Computed values

## a-SiO2 surface, OH coverage 4.1 nm⁻², reaction O-H* + (O)2BCl* → (O)3B* + HCl (later ligand exchange; following O-H* + BCl3 → O-BCl2* + HCl and then O-H* + O-BCl2* → (O)2BCl* + HCl; the grafted B is bonded to two O of the surface), 1.45 nm² cell
RPBE//r²SCAN+rVV10 results
remark: r2SCAN+rVV10 missed its lab check on barriers; may be largely strain; one patch of a glass that a learned potential made
activation barrier (from the start of the path): 1.97 eV
reverse barrier (from the adsorbed products): 0.67 eV

## H-covered Si(001)-2×1, calculated in a cell of four dimers, reaction H* + H* → H2(g) (recombinative desorption) at the two atoms of one dimer (Si-H and Si-H), 1.18 nm² cell
HSE06-D3(BJ)//r²SCAN+rVV10 with a ωB97M-V cluster correction results
remark: r2SCAN+rVV10 missed its lab check on barriers
activation barrier: 2.86 eV
reverse barrier (from the adsorbed products): 0.64 eV

## β-Si3N4(0001) with 6.0 OH and 6.0 NH per nm², reaction O-H* + SiMe3(NMe2) → O-SiMe3* + HNMe2 (first ligand exchange), 1.50 nm² cell
HSE06-D3(BJ)//r²SCAN+rVV10 results
remark: r2SCAN+rVV10 missed its lab check on barriers
activation barrier (from the adsorbed state): 0.63 eV
transition-state energy (relative to the separated reactants): -0.34 eV
reverse barrier (from the adsorbed products): 1.59 eV
overall barrier (largest rise from any state to a later one, desorption included): 0.91 eV

## H/Si(001)-(2×1), H-covered everywhere but the reaction site, reaction H2O(g) → OH* + H* (dissociative adsorption; OH goes to the Si atom and H to the Ge atom) at the two atoms of one dimer (bare Si and bare Ge), 2.36 nm² cell
ωB97M-V//r²SCAN+rVV10 with a CCSD(T) cluster correction results
remark: r2SCAN+rVV10 missed its lab check on barriers
activation barrier (from the adsorbed state): 0.48 eV
transition-state energy (relative to the separated reactants): -0.28 eV
reverse barrier: 2.15 eV